First-principles data

The O-H pair (O_As–Hᵢ) in GaAs (net magnetization 0 μB (q = +2), 1 μB (q = +1)) was studied in r2SCAN + one-dimensional multiphonon theory with HSE06 coupling (remark: one charge is never the lowest (negative U); one vibration describes it poorly; such values missed their lab check badly, and real capture can be far faster), where its direct multiphonon capture cross-section at 300 K (hole capture at charge +1) equals 2.1e-16 cm².